r2SCAN+rVV10 gives TiReO5(CN) in Cm (remark: without LO-TO splitting) a highest phonon wavenumber at q = 0 (without LO–TO splitting) of 2287 1/cm.
at 0 K, r2SCAN predicts that KCd(NO2)3 in R3 has a maximum rij^S of 3.37 pm/V, a highest clamped EO figure of merit n³r of 15.1 pm/V and a clamped (n³r/ε)_max with ε along the field of 2.08 pm/V.